Calculations on HfWTe<sub>8</sub> in P422, #89 with revPBE (remark: doubtful: it includes the strain energy of another functional's geometry) yield a formation energy per atom of -0.1 eV atom⁻¹.